compound & symmetry & system & theory & result & lab value \\
\hline
ZnAlAsSe & R3m & holes & HSE06+SOC & thermopower at 600 K for a doping level of 1e+18 cm⁻³ 570 μV/K; thermopower at 600 K for a doping level of 1e+19 cm⁻³ 376 μV/K; thermopower at 600 K for a doping level of 1e+20 cm⁻³ 204 μV/K; thermopower at 600 K for a doping level of 1e+21 cm⁻³ 86 μV/K & - \\
fergusonite neodymium niobate & - & mobile electrons & r²SCAN+SOC & thermopower at 600 K for a doping level of 1e+18 cm⁻³ -735 μV/K; thermopower at 600 K for a doping level of 1e+19 cm⁻³ -537 μV/K; thermopower at 600 K for a doping level of 1e+20 cm⁻³ -342 μV/K; thermopower at 600 K for a doping level of 1e+21 cm⁻³ -164 μV/K & - \\
hexagonal lanthana & P-3m1, #164 & - & r²SCAN & static k value 26.1 & static permittivity 30 (hexagonal) \\
BaSrBi$_2$O$_6$ & P2$_1$, #4 & at 300 K & r²SCAN & lattice component of thermal conductivity (κ$_l$) 1.5 W/m·K; isotopically pure lattice thermal conductivity 1.5 W/m·K; lattice thermal conductivity of a polycrystal with 100 nm grains 1.3 W/m·K; phonon thermal diffusivity D$_{ph}$ 0.68 mm²/s; volumetric heat capacity at constant volume 2.25 MJ/(m³ K); heat-capacity-weighted anharmonic phonon linewidth as a percentage of frequency 5.4 & - \\